{"formula": "Ag", "sg": "Cmcm, no. 63", "xc": "GFN1-xTB (tight binding)", "energy relative to the fcc structure [meV/atom]": 51.10}
{"formula": "body-centered cubic Pd", "xc": "WC", "remark": "doubtful: it includes the strain energy of another functional's geometry", "energy relative to the fcc structure [meV/atom]": 49.94}
{"formula": "hcp Mn", "sg": "P6_3/mmc, no. 194", "xc": "MEAM (force field)", "energy relative to the fcc structure [meV/atom]": -7.62}
{"formula": "hcp Ni", "xc": "WC", "remark": "doubtful: it includes the strain energy of another functional's geometry", "energy relative to the fcc structure [meV/atom]": 26.40}
{"formula": "Au", "sg": "I4/mmm, no. 139", "xc": "r2SCAN", "remark": "doubtful: it includes the strain energy of another functional's geometry", "energy relative to the fcc structure [meV/atom]": 12.16}
{"formula": "Ce", "sg": "Im-3m, no. 229", "xc": "SCAN", "remark": "doubtful: it includes the strain energy of another functional's geometry", "energy relative to the fcc structure [meV/atom]": 289.4}
{"formula": "hcp Ru", "sg": "P63/mmc", "xc": "GFN1-xTB (tight binding)", "energy relative to the fcc structure [meV/atom]": -24.77}
{"formula": "9R Li", "sg": "R-3m", "xc": "PET-MAD-S 1.6 (machine-learned potential)", "energy relative to the fcc structure [meV/atom]": 4.41}
{"formula": "bcc Nb", "xc": "r2SCAN", "remark": "doubtful: it includes the strain energy of another functional's geometry", "energy relative to the fcc structure [meV/atom]": -325.6}
{"formula": "bcc Cu", "xc": "MEAM (force field)", "energy relative to the fcc structure [meV/atom]": 81.35}
{"formula": "body-centered cubic Pt", "xc": "PET-OMAD-S (machine-learned potential)", "energy relative to the fcc structure [meV/atom]": 111.4}
{"formula": "Al", "sg": "I4/mmm, no. 139", "xc": "TPSS", "remark": "doubtful: it includes the strain energy of another functional's geometry", "energy relative to the fcc structure [meV/atom]": 82.46}
{"formula": "Sr", "sg": "C2/m", "xc": "PBEsol", "energy relative to the fcc structure [meV/atom]": 7.68, "Poisson's ratio (Hill average)": 0.267, "longitudinal speed of sound in a polycrystal [km/s]": 2.793, "transverse speed of sound in a polycrystal [km/s]": 1.575, "elastic Debye temperature [K]": 139.7, "measured": "Sr (Fm-3m): transverse speed of sound = 1.52 km/s; Sr (fcc): Debye temperature = 147 K (low-temperature value); Sr (fcc, Fm-3m): Poisson's ratio = 0.28 (polycrystal); Sr (α (Cu type, fcc), Fm-3m): longitudinal speed of sound = 2780 m/s"}
{"formula": "hcp Ir", "sg": "P63/mmc", "xc": "MEAM (force field)", "energy relative to the fcc structure [meV/atom]": 39.87}
{"formula": "body-centered cubic W", "xc": "PET-OMAD-S (machine-learned potential)", "energy relative to the fcc structure [meV/atom]": -498.1}